compound & symmetry & system & theory & result \\
\hline
ScPb & Pnma & - & PBEsol & DOS near E$_F$ (about ±0.4 eV) 0.688 states/eV per atom \\
Mg5Rh4Ga2 & P-1 & - & BEEF-vdW & DOS near E$_F$ (about ±0.4 eV) 0.271 states/eV per atom \\
γ2-Mn$_5$Al$_8$ & - & zinc atom occupying a manganese lattice site (Zn$_\text{Mn}$) (next to 6 Al and 6 Mn), sublattice concentration 1/10 & HSE06 & DOS near E$_F$ (about ±0.4 eV) 0.362 states/eV per atom; spin polarization near the Fermi level -22.44 %; net spin magnetic moment per cell 29.84 μ_B; largest atomic spin magnetic moment 3.754 μ_B \\
tetragonal La$_2$AuGa$_7$ & P$\bar{4}$m2 & neutral gallium vacancy (V$_\text{Ga}$) (site 1 of 5), 30-atom host supercell & PBEsol & DOS near E$_F$ (about ±0.4 eV) 0.350 states/eV per atom \\